{"compound": "CaLaSiI3", "space_group": "P-3m1", "method": "r²SCAN", "density [g/cm³]": 4.43, "energy above competing phases [meV/atom]": 13, "cohesive energy [eV/atom]": 3.97, "states at Fermi level [per eV per atom]": 0.17}
{"compound": "SrCu₉Ge₄", "space_group": "I4/mcm, No. 140", "method": "r²SCAN", "net magnetic moment [μB per atom]": 0.00}
{"compound": "Mg2CdAs2", "space_group": "Fdd2", "system": "carriers: both", "method": "HSE", "least vertical distance from the holes' band to the next, near its edge, in HSE06 [eV]": 0.09, "greater of the two carriers' density-of-states masses in HSE06 [mₑ]": 0.58}
{"compound": "InGeTaO₆(210) slab", "space_group": "P4₂nm, No. 102", "method": "r²SCAN", "surface energy [J/m²]": 1.38}
{"compound": "BiScGeTe₄", "space_group": "Pnma, No. 62", "method": "HSE", "calculated least direct gap [eV]": 0.78}
{"compound": "MgAl₃", "space_group": "P3m1, No. 156", "method": "r²SCAN", "volume [Å³ per atom]": 17.9}
{"compound": "Ga8Te7Se5", "space_group": "P1", "method": "HSE", "calculated band gap [eV]": 1.48}
{"compound": "MgO2", "space_group": "Pa-3", "system": "temperature: 600, bands: hse06, doping: 21", "method": "Boltzmann transport at a constant relaxation time (r2SCAN's bands fitted to HSE06's, with spin-orbit coupling)", "Seebeck coefficient with 10²¹ electrons per cm³ at 600 K from the bands alone [μV/K]": -263, "conductivity mass with 10²¹ electrons per cm³ at 600 K [mₑ]": 2.43, "complexity factor with 10²¹ electrons per cm³ at 600 K": 6.1, "peak power factor with electrons at 600 K for 10 fs [μW/(cm K²)]": 80.1, "peak power factor with electrons at 600 K for 10 fs along the best axis [μW/(cm K²)]": 80.1, "ratio of the best axis's peak power factor with electrons at 600 K to the worst axis's at that doping": 1.0}
{"compound": "Mg₂HfIr₂Ag", "space_group": "P3̄m1, No. 164", "method": "r²SCAN", "density [g/cm³]": 12.09, "energy above competing phases [meV/atom]": 76, "cohesive energy [eV/atom]": 5.10, "states at Fermi level [per eV per atom]": 0.43}
{"compound": "Nd2AlO3", "space_group": "Immm", "method": "GGA-PBEsol", "volume [Å³ per atom]": 13.7}
{"compound": "Ac₄SbS₃", "space_group": "R3̄m, No. 166", "method": "r²SCAN", "density [g/cm³]": 7.55, "cohesive energy [eV/atom]": 5.26, "states at Fermi level [per eV per atom]": 0.452}
{"compound": "RbBiO₂", "space_group": "C2/c, No. 15", "method": "r²SCAN", "formation energy [eV per atom]": -1.47}
{"compound": "Cs₂Au", "space_group": "I4/mmm, No. 139", "method": "r2SCAN+rVV10", "volume [Å³ per atom]": 56.4}
{"compound": "lutetium tungstate", "space_group": "Pm, No. 6", "method": "r²SCAN", "electronic permittivity": 2.46, "lowest optical vibration at Γ [cm⁻¹]": 32, "highest vibration at Γ, with the longitudinal shift [cm⁻¹]": 1036}
{"compound": "BeH2", "space_group": "P42/mnm", "system": "temperature: 300, bands: hse06, carriers: electrons, doping: 19", "method": "strained cells' stresses (r2SCAN)", "longitudinal modulus, as AMSET was given it [GPa]": 180}
{"compound": "Y5GeTe4", "space_group": "I4/m", "system": "(310) surface", "method": "r2SCAN+rVV10", "work function [eV]": 3.15}
{"compound": "LiZn₂Ge", "space_group": "F4̄3m, No. 216", "method": "r²SCAN", "volume [Å³ per atom]": 15.1}
{"compound": "La6O6(O2)5", "space_group": "C2/m", "method": "r2SCAN+rVV10, with HSE06's ε∞", "highest vibration at Γ, with the longitudinal shift [cm⁻¹]": 1182, "total width of the hyperbolic ranges [cm⁻¹]": 389}
{"compound": "aluminum orthoarsenate", "space_group": "I4₁md, No. 109", "system": "temperature: 300, grain: 20", "method": "r²SCAN", "lattice thermal conductivity along c at 300 K by the Boltzmann equation in r2SCAN [W/(m K)]": 31.32}
{"compound": "marcasite-type RuSb2", "space_group": "Pnnm", "method": "AMSET without the carriers' screening of phonons (r2SCAN's bands fitted to HSE06's, with spin-orbit coupling)", "share of polar phonons in the pure crystal's scattering of electrons at 900 K [%]": 92, "ratio of the best axis's peak power factor with electrons at 900 K by AMSET to the worst axis's at that doping": 2.9, "peak power factor with electrons at 900 K by AMSET along the best axis [μW/(cm K²)]": 42.5, "conductivity with 10¹⁹ electrons per cm³ at 900 K by AMSET [S/cm]": 65, "mobility with 10¹⁹ electrons per cm³ at 900 K by AMSET [cm²/(V s)]": 26}
{"compound": "Th₂SBr₂", "space_group": "R3̄m, No. 166", "method": "r2SCAN+rVV10", "formation energy [eV per atom]": -1.84}
{"compound": "thallium monoselenide", "space_group": "Fm3̄m, No. 225", "method": "r²SCAN", "formation energy [eV per atom]": -0.33, "lab value": "TlSe (I4/mcm): formation enthalpy = -61.3 kJ/mol, or -0.318 eV/atom (298 K)"}
{"compound": "Ba₄Bi₂S(100) slab", "space_group": "Pbam, No. 55", "method": "r2SCAN+rVV10", "ionization potential [eV]": 2.30}
{"compound": "carbon bisulfide(203) slab", "space_group": "Cmce, No. 64", "method": "r2SCAN+rVV10", "surface energy [J/m²]": 0.11}